Calculated properties

ScMo₂Al₄ (space group I4/mmm, tetragonal), neutral point defect Cᵢ, 28-atom supercell / LAK / DOS near E_F (about ±0.4 eV) 0.392 states/eV per atom